Calculated properties

- amorphous InGaZnO4 (cooled at 3 K/ps), Zn atom (bonded to 4 O; 3.81 Å from the defect) at an O vacancy holding one H (charge -1; as H on metal; the missing O was bonded to 1 Ga and 2 Zn; nearest metals Ga at 1.8 Å, Zn at 2.0 Å, Zn at 2.7 Å, Ga at 3.0 Å and Ga at 3.3 Å): HSE06 on r2SCAN geometries (remark: such values missed their lab check; a learned potential made the glass; metals trap two of the electrons, and in HSE06 such forms are almost never as stable as charge +1; includes a lasting rearrangement of the glass) C_Q(⁶⁷Zn) 30.1 MHz
- a-InGaZnO (In:Ga:Zn = 3:1:2), Zn atom (bonded to 4 O at 1.91 to 2.09 Å), undefected host, quenched structure no. 7: HSE06 on r2SCAN geometries (remark: such values missed their lab check; a learned potential made the glass; the sign means little, as η is near 1) C_Q(⁶⁷Zn) -23.9 MHz
- amorphous In-Ga-Zn oxide (In:Ga:Zn = 2:1:1), Zn atom (bonded to 4 O; 3.43 Å from the defect) at interstitial H (charge -1; as H on metal; nearest metals In at 1.8 Å, Ga at 2.4 Å, In at 2.6 Å, In at 3.2 Å and Zn at 3.4 Å): r2SCAN (remark: such values missed their lab check; a learned potential made the glass; usually not the lowest form at this charge; includes a lasting rearrangement of the glass) C_Q(⁶⁷Zn) 26.7 MHz, electric-field-gradient (EFG) asymmetry η 0.51
- gallium zinc oxide (amorphous, 1 Ga per 5 Zn), Zn atom (bonded to 4 O; to 5 O without the defect; 3.46 Å from the defect) at an O vacancy (charge 0; the missing O was bonded to 4 Zn; nearest metals Zn at 1.4 Å, Zn at 1.9 Å, Zn at 1.9 Å, Ga at 3.3 Å and Zn at 3.5 Å): LAK on r2SCAN geometries (remark: such values missed their lab check; a learned potential made the glass) C_Q(⁶⁷Zn) 21.6 MHz